Compound & Space group & System & Method & Remark & Result \\
\hline
YCuOS & P4/nmm & - & GGA-PBEsol & - & hole mass (harmonic mean over directions) 0.734 m_e \\
Li2RaSiS4 & I-42m & neutral v_Ra center, 32-site supercell & r²SCAN & - & mean outward shift of the defect site's first shell of neighbours -0.002 Å; largest shift of a host atom 0.200 Å \\
Sc3TeSe & P2_1/m & (010) surface plane, slab thickness = 3.9 Å & r²SCAN & - & mean distance to the nearest neighbour 2.805 Å; distance between the film's outermost nuclei 3.321 Å; shortest distance between two atoms 2.666 Å \\
Hf5Te4Se4 & C2/m & - & MACE-MPA-0 (machine-learned potential) & - & formation energy -1.04 eV per atom \\
CdGa2O4 & P-42m & neutral v_O center, pure-element reservoirs, 28-atom supercell & MACE-MPA-0 (machine-learned potential) & - & formation energy 4.14 eV \\
CaPbTeS & P4/mmm & - & r²SCAN & - & bulk modulus 47 GPa \\
PuOsB4 & Cmmm & Cu_Os center, 1-in-4 replacement & HSE & not the ground state; doubtful: it includes the strain energy of another functional's geometry & substitution energy 1.43 eV \\
BaRuO4F & C2/m & Co_Ru center, 1-in-4 replacement & GGA-PBEsol & doubtful: the moment doesn't fit the electron count, so bands are partly filled on this k-mesh & net spin moment of the cell 2.432 μB; largest spin moment on one atom 0.589 μB \\
Ba4GeTeI2 & P2/m & - & vdW-DF-cx & - & calculated gap between filled and empty levels 0.023 eV \\
Mg10SeSTe8 & C222 & - & LMBJ & - & hole mass (harmonic mean over directions) 0.645 m_e \\
LiCrBr4 & P2/m & two-dimensional (2D) nanosheet, 3-layer & LDA+U & - & hole mass (harmonic mean over directions) 0.834 m_e; largest spin moment on one atom 3.212 μB \\
wurtzite ZnO & - & Pd_Zn center, 1-in-18 replacement & N12 & doubtful: it includes the strain energy of another functional's geometry & substitution energy 4.61 eV \\